Computed values

formula & system & theory & remark & avg. bond length (stretching bonds) [Å] \\
\hline
α-cristobalite SiO₂(101) surface with 4.9 single silanol groups per nm² & band of the antisymmetric C-H stretch of CH3 bonded to N (the lower in wavenumber of 2 such; 7 modes per cell) at the reacting site after the step O-H* + Mo(NMe2)4 → O-Mo(NMe2)3* + HNMe2, slab model with a cell area of 1.6 nm² & PBEsol & the product may have lower forms & 1.109 \\